## Ag-Zn-Ga compound Ag2Zn9Ga [P4/mmm, no. 123]
r2SCAN results
number of 4p electrons per gallium atom in filled states: 3.4
normalized first moment of the occupied Ga 4p projected density of states about E_F: -4.15 eV

## W2FeB2 (tungsten iron boride) [Immm, no. 71]
r2SCAN results
bulk elastic modulus: 319 GPa

## Tl3La3US8 (thallium lanthanum uranium sulfide) [R-3m, no. 166]
r2SCAN+rVV10 shifted to the HSE06 gap results
refractive index for 589 nm light polarised normal to the c axis: 2.40
refractive index along the c axis at 589 nm: 2.34

## Cs2SiSe2S [C2/m]
r2SCAN+rVV10 results
E_hull: 0.0 meV per atom
cohesion energy: 3.72 eV atom⁻¹
ρ: 3.80 g/cm3

## Ca-Mg-Ag compound CaMg6Ag4 [P-6m2, no. 187]
r2SCAN results
average volume per atom: 21.5 Å3/atom

## InV4Se8 (indium vanadium selenide) [R-3m, no. 166]
r2SCAN results
In 5s projected DOS at the Fermi level (states/eV per In atom): 0.11
In 5p projected DOS at the Fermi level (states/eV per In atom): 0.035
V 3d projected DOS at the Fermi level (states/eV per V atom): 0.78
Se 4p projected DOS at the Fermi level (states/eV per Se atom): 0.23

## NbCuGeSi [P4/nmm, no. 129]
r2SCAN results
single-crystal elastic constant C11: 283 GPa
single-crystal elastic constant C12: 129 GPa
single-crystal elastic constant C13: 105 GPa
single-crystal elastic constant C33: 235 GPa
single-crystal elastic constant C44: 112 GPa
single-crystal elastic constant C66: 128 GPa

## Li2Mg3PaSe6 (lithium magnesium protactinium selenide) [C2/m, no. 12]
r2SCAN results
ΔH_f: -1.52 eV atom⁻¹